{"compound": "CeRh2", "space_group": "Fd-3m", "method": "r²SCAN", "volume [Å3/atom]": 18.0}
{"compound": "MgAu4Zn2In", "space_group": "R-3m", "method": "r²SCAN", "volume [Å3/atom]": 17.2}
{"compound": "Ca2Ag3Zn4In", "space_group": "P-4m2", "method": "r²SCAN", "partial DOS of Ca 3d states at EF per eV and Ca atom": 0.64, "partial DOS of Ag 4d states at EF per eV and Ag atom": 0.045, "partial DOS of Zn 3d states at EF per eV and Zn atom": 0.007, "partial DOS of In 5s states at EF per eV and In atom": 0.064, "partial DOS of In 5p states at EF per eV and In atom": 0.79}
{"compound": "PdZnIn", "space_group": "I4/mmm", "method": "r²SCAN", "elastic constant C11 [GPa]": 109, "elastic constant C12 [GPa]": 79.0, "elastic constant C13 [GPa]": 94.8, "elastic constant C33 [GPa]": 161, "elastic constant C44 [GPa]": 28.8, "elastic constant C66 [GPa]": 49.7}
{"compound": "Li2PbGeBr6", "space_group": "R3", "method": "r2SCAN+rVV10", "volume [Å3/atom]": 27.8}
{"compound": "Ca3Pd7In2", "space_group": "R-3m", "method": "r²SCAN", "electron occupation of the 4d subshell per palladium atom": 9.5, "palladium 4d band centre (filled states only, Fermi level at zero) [eV]": -2.81, "electron occupation of the 5s subshell per indium atom": 1.2, "indium 5s band centre (filled states only, Fermi level at zero) [eV]": -6.05, "electron occupation of the 5p subshell per indium atom": 2.2, "indium 5p band centre (filled states only, Fermi level at zero) [eV]": -3.37}
{"compound": "Y2PdPt5", "space_group": "Pbam", "method": "r²SCAN", "partial DOS of Y 4d states at EF per eV and Y atom": 0.28, "partial DOS of Pd 4d states at EF per eV and Pd atom": 0.47, "partial DOS of Pt 5d states at EF per eV and Pt atom": 0.61}
{"compound": "WTe2", "space_group": "R3m", "method": "r2SCAN+rVV10", "calculated rate of change of the minimum vertical gap with the natural logarithm of volume [eV]": -1.16, "bulk modulus under hydrostatic loading [GPa]": 32.2}
{"compound": "Hf3Mn2Cu", "space_group": "P4/mmm", "method": "r²SCAN", "volume-normalised absorption cross-section of a small spherical particle in water over 400–700 nm [μm²/μm³]": 19, "volume-normalised absorption cross-section of a small spherical particle in water over 700–1350 nm [μm²/μm³]": 7.6}
{"compound": "Ag2Au8Al", "space_group": "C2/m", "method": "r²SCAN", "density of states at the Fermi level with spin-orbit coupling [per eV per atom]": 0.28}
{"compound": "Mg5Pd2Au", "space_group": "Pbam", "method": "r²SCAN", "real permittivity ε′ at 633 nm": -16, "imaginary part of the dielectric constant at a wavelength of 633 nm": 11}
{"compound": "La3MgO", "space_group": "Imm2", "method": "r2SCAN+rVV10", "L* value": 82, "colour parameter a*": -1, "yellowness (b*)": 7, "CIELAB chroma C*": 7}
{"compound": "Ti3Ni2Cu", "space_group": "Cmmm", "method": "r²SCAN", "electron occupation of the 3d subshell per titanium atom": 3.0, "titanium 3d band centre (filled states only, Fermi level at zero) [eV]": -2.00, "electron occupation of the 3d subshell per nickel atom": 8.8, "nickel 3d band centre (filled states only, Fermi level at zero) [eV]": -2.42, "electron occupation of the 3d subshell per copper atom": 9.6, "copper 3d band centre (filled states only, Fermi level at zero) [eV]": -3.58}
{"compound": "CsZnScF6", "space_group": "Imma", "method": "r²SCAN", "valence-band separation Ev1 − Ev2 [eV]": 0.63}
{"compound": "ErPd2Si2", "space_group": "I4/mmm", "method": "r²SCAN", "remark": "4f levels left out", "calculated band gap [eV]": 0.00}
{"compound": "Fe3Ge4", "space_group": "C2/m", "method": "r²SCAN", "largest on-site spin moment (sphere-integrated) [μ_B]": 2.45}
{"compound": "AcAl(PO4)2", "space_group": "C2/m", "method": "r²SCAN", "electron occupation of the 3p subshell per phosphorus atom": 1.1, "DOS-weighted average of E − E_VBM over occupied P 3p states [eV]": -5.21, "electron occupation of the 2p subshell per oxygen atom": 5.0, "DOS-weighted average of E − E_VBM over occupied O 2p states [eV]": -2.86}
{"compound": "NiZrTe2", "space_group": "Cmce", "method": "r2SCAN+rVV10", "volume-normalised absorption cross-section of a small spherical particle in water over 400–700 nm [μm²/μm³]": 12, "volume-normalised absorption cross-section of a small spherical particle in water over 700–1350 nm [μm²/μm³]": 5.5}
{"compound": "LiCuF2", "space_group": "R-3m", "method": "r²SCAN", "effective hole mass parallel to the ab plane [mₑ]": 1.7, "hole effective mass along c [mₑ]": 12}
{"compound": "WIr7", "space_group": "Fm-3m", "method": "r²SCAN", "volume [Å3/atom]": 14.3}
{"compound": "KCo2Se2", "space_group": "I4/mmm", "method": "r²SCAN", "conduction-band effective mass parallel to the ab plane [mₑ]": 5.3, "effective electron mass in the c direction [mₑ]": 30}
{"compound": "SrFe2Al9", "space_group": "P6/mmm", "method": "r²SCAN", "shear modulus μ [GPa]": 51.7, "Young's modulus [GPa]": 128, "negative ratio of transverse to axial strain": 0.24, "ρ [g/cc]": 3.46, "bulk modulus under hydrostatic loading [GPa]": 80.9, "AU": 0.51}
{"compound": "CoNi5Cu2", "space_group": "I4/mmm", "method": "r²SCAN", "N(EF) [per eV per atom]": 0.61}
{"compound": "Rb2MgNiH6", "space_group": "P-3m1", "method": "r²SCAN", "energy offset ΔE to the next same-spin valence band [eV]": 0.13}